| Compound | Space group | measured | Functional | Calculated bandgap energy [eV] |
|---|---|---|---|---|
| rhombohedral TiSiSe3 | R-3 | - | HSE06+D3 | 1.58 |
| β-Li3PO4 | Pmn21 | Li3PO4 (γ, Pnma): band gap 8.0 eV (single crystal) | DFT-HSE06 | 7.99 |
| hexagonal NbMo3Ga3 intermetallic | P-6m2 | - | r²SCAN+rVV10 | 0.00 |
| rhombohedral cesium bismuth bromide (Cs3Bi2Br9) | R3m | Cs3Bi2Br9 (P-3m1): band gap 2.5 eV | DFT-HSE06 | 3.32 |
| V3B2 | P4/mbm | band gap 0 eV (metallic, no gap) | DFT-PBE | 0.00 |
| rhombohedral rubidium zirconium sulfide (RbZrS2) | R-3m | - | r²SCAN+rVV10 | 0.00 |
| rhombohedral potassium manganese fluoride (K2Mn5F12) | R-3 | - | r²SCAN+U | 2.92 |
| Cu2PdCl6 | P-31m | - | DFT-HSE06 | 0.00 |
| Ca2La2GaBr5 | C2/m | - | DFT-HSE06 | 0.00 |
| monoclinic cadmium nickel fluoride (CdNi2F7) | C2/c | - | r²SCAN+U | 0.76 |
| tetragonal potassium thallium niobium telluride (KTl2NbTe4) | I-42m | - | DFT-HSE06 | 1.80 |
| monoclinic CoSiTe | P21/c | - | DFT-r2SCAN | 0.61 |